Task: estimate the r²SCAN+rVV10//rev-vdW-DF2 result for H₂ on Si-terminated NiSi₂(111) (remark: the same calculation in rev-vdW-DF2 missed its lab check).
Answer: adsorption energy E_ads (negative = bound) -0.04 eV

Q: What does r²SCAN+rVV10//rev-vdW-DF2 give for Mo(CO)6 adsorbed on Mo(110) precovered with 11.4 H per nm² (1.75 nm² cell) (remark: the same calculation in rev-vdW-DF2 missed its lab check on clean surfaces)?
A: The adsorption energy E_ads (negative = bound) is -4.31 eV and the ΔΔE_ads vs. clean surface (positive = weaker binding) is 0.95 eV.

Q: What does r²SCAN+rVV10 give for InMe3 adsorbed on Si(111), with one Cl on each top Si atom (coverage 0.87 per nm², intact) (remark: not checked against measurements; at best metastable, as a reacted form is lower in r2SCAN+rVV10)?
A: The adsorption energy (negative if bound) is -0.45 eV.

Task: estimate the r²SCAN+rVV10 result for OH precursor or reactant on an unpassivated monoclinic HfO₂(-111) surface (intact molecule, surface coverage 0.76 nm^-2) (remark: not checked against measurements).
Answer: adsorption energy (negative if bound) -2.02 eV

Task: estimate the r²SCAN+rVV10//rev-vdW-DF2 result for fluorine adatom on oxygen-precovered iridium (111) (7.8 × 10¹⁴ O atoms/cm²) (surface cell area 1.03 nm²) (remark: the same calculation in rev-vdW-DF2 missed its lab check on clean surfaces).
Answer: adsorption energy E_ads (negative = bound) -3.19 eV and ΔΔE_ads vs. clean surface (positive = weaker binding) 0.33 eV

Task: estimate the RPBE-D3//r²SCAN+rVV10 result for adsorbed GeCl₄ on alpha-cristobalite SiO₂(101), 4.9 single SiOH/nm² (intact molecule, surface coverage 0.61 nm^-2) (remark: the same calculation in r2SCAN+rVV10 missed its lab check).
Answer: adsorption energy (negative if bound) -0.37 eV

Q: What does r²SCAN+rVV10 give for EtSH adsorbed on fluorinated wurtzite ZnO(10-10), with 11.9 F per nm² (intact molecule, surface coverage 0.75 nm^-2) (remark: not checked against measurements; the surface is metastable, as it has a lower form; a bond of the surface opens)?
A: The adsorption energy (negative if bound) is -1.16 eV.

Q: What does HSE06-D3//r²SCAN+rVV10 give for clean alpha-phase Al₂O₃(0001) substrate after TiI₄ adsorption (intact molecule, surface coverage 0.73 nm^-2) (remark: not checked against measurements; partly dissociated, with a bond stretched by over 18%; at best metastable, as a reacted form is lower in r2SCAN+rVV10)?
A: The adsorption energy (negative if bound) is -3.82 eV.